First-principles data

When aniline adsorbed on bare TiN(100) slab (1.16 nm² cell) is calculated with r2SCAN+rVV10, the change in surface dipole moment per simulation cell upon adsorption (positive when its positive end faces outward) is 0.28 e Å, the Δφ on adsorption is -0.45 eV, the ZPVE contribution to the adsorption energy is 0.04 eV and the entropy change on adsorption (harmonic approximation, 250 °C, 1 bar) is -182 J/(mol K).

When Si(NHSiH3)F2–NHSiH3 in aqueous solution (before any attack on the bond shown by the dash) is calculated with B3LYP-D4/C-PCM, the interatomic distance r(Si-N) for the bond to the departing group is 1.686 Å.

We ran r2SCAN+rVV10 on perovskite YScO3 (stress-free, space group Pnma) (remark: not checked against measurements) and found that its effective number of nearest neighbors around Sc is 6, its maximum displacement d_max of Sc from its ideal site is 0.00 Å and its maximum displacement d_max of O from its ideal site is 0.77 Å.

We ran DFT-LDA on (Mg, V)-codoped w-AlN with Mg on 8.33% and V on 4.17% of cation sites (stress-free, one quasi-random Al42Mg4V2N48 cell, single domain) (remark: not checked against measurements) and found that its piezoelectric tensor element e33 is 1.71 C/m², its piezoelectric tensor element e31 is -0.64 C/m², its piezoelectric tensor element e15 is -0.33 C/m² and its substrate-clamped piezoelectric coefficient (e31,f) is -1.26 C/m².

When free-standing monolayer WSe2 (2H) under 4% biaxial tension is calculated with r2SCAN+rVV10 + spin-orbit coupling (remark: such values missed their lab check), the energy of the top of the valence band, referenced to the vacuum level is -5.26 eV.

When OBO(ads) → BO(ads) + O(ads) on the Rh(211) surface is calculated with rev-vdW-DF2 (remark: this method missed its lab check; the barrier may be too low, as DFT didn't follow the whole path), the barrier height from the adsorbed reactant to the transition state is 1.50 eV.

We ran DFT (r2SCAN) on Ba2BiSb2 (Immm) (r2SCAN structure, axes a < b < c) (remark: without dispersion, so weakly bound layers or chains may lie too far apart) and found that its a-axis ρ₀λ figure of merit in the constant-mean-free-path approximation is 35.9 ×10⁻¹⁶ Ω m², its ρ₀λ product along b (constant mean free path approximation) is 12.9 ×10⁻¹⁶ Ω m², its product of bulk resistivity and electron mean free path for current along c, with constant mean free path is 258 ×10⁻¹⁶ Ω m² and its ρ×λ figure of merit (constant mean free path, from the isotropic average of the conductivity tensor) is 27.5 ×10⁻¹⁶ Ω m².

We ran hybrid DFT (HSE06) on a complex of a silicon dopant on a hafnium site and interstitial oxygen (Si_Hf–O_i) in monoclinic hafnium oxide (in its lowest form at each charge) (remark: the supercell may bias an open shell's anisotropy; not checked against measurements) and found that its lowest of the three principal elastic dipole components, charge +1, Fermi level pinned to the VBM (positive = lattice dilation) is -9.2 eV, its middle of the three eigenvalues of the elastic dipole P, charge state q = +1, Fermi level pinned at the VBM, P > 0 for expansion is -3.5 eV and its largest eigenvalue of the defect force-dipole tensor at charge +1, with the Fermi level at the valence band edge (positive when the defect expands the lattice) is 12.8 eV.

When F on O's site next to interstitial H in α-Al2O3 (R-3c) (charge -2, atom: Al with 1 H at 1.54 Å, 1 F at 1.83 Å and 3 O at 1.86 to 2.31 Å, 1.3 Å from the defect) is calculated with r2SCAN ΔSCF (remark: such values missed their lab check, which had only other elements), the Al 2p binding energy shift with respect to the pristine bulk is -2.16 eV, the Al 2p BE shift due to initial-state effects, relative to the perfect lattice is -1.50 eV and the final-state term of the Al 2p CLS (referenced to the defect-free bulk) is -0.66 eV.

We ran RPBE//rev-vdW-DF2 on the reaction CH2NH* → CH2N* + H* on Mo/Si-terminated tetragonal MoSi2(110) and found that its barrier height from the adsorbed reactant to the transition state is 1.38 eV and its saddle-point energy with respect to the gaseous reactant is 0.15 eV.

When O2 on W(110) is calculated with detailed balance with unit sticking on rev-vdW-DF2 (remark: this method missed its lab check on binding energies; some starts fell apart, so it may be short-lived), the log10 k_des (s⁻¹) at 200 °C is -0.9, the log10 k_des (s⁻¹) at 300 °C is 2.0 and the log10 k_des (s⁻¹) at 400 °C is 4.0.

We ran HSE06 on r2SCAN geometries on an H atom (neighbours Zn at 1.75 Å (which has 4 O); nearest O at 2.31 and 2.40 Å) with the most spin in its sphere at interstitial H (charge 0; as H on metal; nearest metals Zn at 1.7 Å, Ga at 2.8 Å, Ga at 2.8 Å, Zn at 3.0 Å and Zn at 3.1 Å) in a-InGaZnO (In:Ga:Zn = 1:3:2) (remark: a learned potential made the glass; the structure isn't a minimum in HSE06; this form is never the stable one in HSE06) and found that its s-like net spin within the atom's PAW radius is 0.288 electrons.

When an isolated system of one neutral yttrium atom and one neutral tantalum atom (lowest electronic state found, spin-unrestricted) is calculated with scalar-relativistic CCSD(T) (remark: unlike r2SCAN's), the net number of unpaired electrons at 0.9 Å is 0.00, the net number of unpaired electrons at 1.4 Å is 2, the net number of unpaired electrons at 1.5 Å is 2, the net number of unpaired electrons at 1.6 Å is 2 and the net number of unpaired electrons at 1.8 Å is 2.

We ran scalar-relativistic MP2 on an isolated pair of neutral Fe and Zr atoms (lowest electronic state found, classical scattering by the repulsive part of the potential, by centre-of-mass energy) (remark: not checked against measurements; less sure, as one determinant describes the pair poorly; far from CCSD(T), as second order isn't enough) and found that its σMT(E = 100 eV) is 3.45 Å², its σMT(E = 300 eV) is 2.31 Å², its σMT(E = 1000 eV) is 1.34 Å² and its σMT(E = 3000 eV) is 0.699 Å².

We ran r2SCAN+rVV10 on HCl adsorbed on a β-Si3N4(0001) surface terminated with 6.0 OH nm⁻² and 6.0 NH nm⁻² (coverage 0.67 per nm², intact) (remark: the surface is metastable, as it has a lower form) and found that its net QTAIM charge of the adsorbate is -0.02 e and its vacuum level shift ΔE_vac due to adsorption is 0.08 eV.

We ran PBE0-D3(BJ)//ωB97X-D3(BJ) on the reactant complex of the gas-phase reaction Hf(CH3O)(MeCp)2(CH3) + C6H5OH → Hf(OC6H5)(CH3O)(MeCp)(CH3) + MeCpH (singlet; second reactant: a molecular model of a phenolic hydroxyl; surface modeled: an oxidised carbon mask, or a resist; MeCpH: 1-methylcyclopentadiene) (remark: not checked against measurements) and found that its enthalpy change from the free reactants at 298 K is -41.9 kJ mol⁻¹.